{"compound": "the gas-phase reaction Si(CH3)3(N(C(CH3)(NCH(CH3)2))(CH(CH3)2)) → Si(CH3)3(N(C(CH3)(NH))(CH(CH3)2)) + CH3CHCH2", "method": "rev-vdW-DF2//PBE0-D3(BJ)", "remark": "the same calculation in ωB97M-V missed its lab check on main-group barriers", "activation enthalpy at 298 K (one step) [kJ/mol]": 236.4}